With r²SCAN, we obtain for hexagonal Al2InP3 (P6322) (biaxial ε∥ = -1.2%, (10-10) plane) a computed VBM–CBM gap of 0.0 eV.
With optB88-vdW+SOC, we obtain for WPtRu (P4/nmm) a computed VBM–CBM gap of 0.0 eV.
Calculations on triclinic S4Se4Sn2WZr (P-1) with r²SCAN yield a computed VBM–CBM gap of 0.0 eV.
Measurements on unstrained CuSbS2 (Pnma) find a band gap of 1.5 eV. With HSE, we obtain for chalcostibite CuSbS2 (Pnma) (-2.4% biaxial strain in the (100) plane) a computed VBM–CBM gap of 1.5 eV.